Simulation summary

- Ag₄RhSc₅ in P4/mmm: r2SCAN computed band gap 0.00 eV
- Au₂CuIn in I4̄m2: PET-OMAD-S (machine-learned potential) shear modulus (Hill average) 20.39 GPa, Young's modulus (Hill average) 58.02 GPa, energy relative to the Pmmn structure 6.68 meV/atom, Poisson's ratio (Hill average) 0.422, longitudinal speed of sound in a polycrystal 3.248 km/s, transverse speed of sound in a polycrystal 1.191 km/s